beta-Ga2O3, Fe–N complex (Fe_Ga–N_O), charge +1, spin 5/2, on the Ga site with 6 O at a mean 2.00 Å and the O site with 3 Ga at a mean 1.87 Å, about Cs symmetry, nucleus: Fe with 5 O at 1.94 to 2.13 Å and 1 N at 2.09 Å, part of the defect and with the most spin; PBEsol on HSE06 geometries (remark: transition-metal guests' couplings missed their lab check; the orbital term is left out, and may be large); isotropic hyperfine constant a of iron-57 -15.8 MHz; ⁵⁷Fe dipolar hyperfine parameter A_dip (A∥ = A_iso + 2A_dip) -0.43 MHz